Calculated properties

r²SCAN+rVV10 run on hydrogenated amorphous silicon carbonitride (a-SiCN:H, 39 at.% H, Si₃₆N₂₂C₂₈H₅₄ cell), reaction Si-C + NH3 → Si-NH2 + H-C of one molecule with one Si-C bond, at one 1.89 Å bond picked for a low product, with the attacked Si bonded to 1 H, 1 N and 2 C, and the leaving C to 1 H and 3 Si at angles of 90°, 110° and 146° to the bond, with the molecule beside it, before it reacts (remark: the glass is a bond-switching model) finished: d(Si–C) between the attacked and leaving atoms = 1.89 Å, Si–N_mol distance at the attacked Si = 5.15 Å, r(N_mol···H_transferred) = 1.02 Å, separation between the departing carbon and the hydrogen being transferred = 5.41 Å